{"compound": "ordered PbSnSe0.5S1.5", "space_group": "Cmmm", "system": "uniaxial ε_[001] = +1%, ε⊥ = 0", "method": "r²SCAN+rVV10+SOC", "total energy per atom referenced to zero strain [meV atom⁻¹]": 0.834, "applied uniaxial stress (σ > 0 for tension) [GPa]": 0.996}
{"compound": "wurtzite-stannite MgCu2SiS4", "system": "(001)-plane biaxial strain: -0.5%", "method": "SevenNet-l3i5 (machine-learned potential)", "total energy per atom referenced to zero strain [meV atom⁻¹]": 0.368, "⟨σ∥⟩ (tension positive) [GPa]": -0.622}